First-principles data

The (110) surface of fcc strontium (terminated by a half-occupied layer of Sr, with Sr beneath) was studied in r2SCAN, where its vacuum work function equals 2.63 eV. Measurements on Sr (Fm-3m) find a work function of 2.74 eV (approximate, photoelectric threshold).
The (21̄1̄2) surface of CNZr₆ (space group #163) (C-terminated, with 2 Zr beneath) was studied in r2SCAN, where its vacuum work function equals 3.65 eV.
Within r2SCAN, the (100) surface of Cu₂HfIn₂Pd₂Ti (space group #115) (TiPdCuIn-terminated, with HfPdCuIn beneath) is found to have a vacuum work function of 4.39 eV.
Within r2SCAN, the (110) surface of Ta2Au (space group P42/mnm) (ending in TaAu (out of TaAu2) over Ta2Au2) is found to have a vacuum work function of 4.54 eV.
Within r2SCAN+rVV10, the (001) surface of Ag₂Se₃Te (space group #9) (terminated by 2 Se, with Ag₂Te beneath) is found to have a vacuum work function of 5.41 eV.
The (001) surface of D022 hafnium trialuminide (terminated by 2 Al, with HfAl beneath) was studied in r2SCAN, where its vacuum work function equals 4.29 eV.
The (-111) surface of Cu4NiSi2S7 (space group P1) (ending in Cu over S and SiS) was studied in r2SCAN, where its vacuum work function equals 5.49 eV.
The (100) surface of Sc3Co2Si3 (space group Cmcm) (ending in Sc3Co2Si3 over Sc3Co2Si3) was studied in r2SCAN, where its vacuum work function equals 4.18 eV.